DFT results

formula & space group & case & method & result \\
\hline
Zr$_{3}$TiBi$_{2}$As$_{2}$ & P3m1 & using the Zr$_{3}$TiBi$_{2}$P$_{2}$ cell parameters & GGA-PBEsol & calculated band gap 0.00 eV \\
MgCd3STe3 & R3m & - & PET-OMat-S (machine-learned potential) & lowest optical phonon at the zone centre (negative if imaginary) 23.21 cm⁻¹ \\
Cr$_{3}$WSb$_{8}$ & P422 & - & r²SCAN & lattice constant a 6.625 Å; lattice constant c 5.975 Å; density 8.320 g/cm³; mean distance to the nearest neighbour 2.875 Å; shortest distance from Cr to its first shell of neighbours 2.897 Å; longest distance from Cr to its first shell of neighbours 2.988 Å \\
Ba$_{2}$CoIn & R3m & - & BEEF-vdW & density of states within about 0.2 eV of the Fermi level 1.289 states/eV per atom; mean Fermi velocity 2.104 10⁵ m/s \\